Calculated properties

Formula  Symmetry  System  Method  Remark  ΔE_f [eV]
MgCdIn4O8  F-43m  neutral Mg-on-In antisite, 28-atom cell, from the pure elements  r2SCAN meta-GGA  doubtful: it includes the strain energy of another functional's geometry  0.01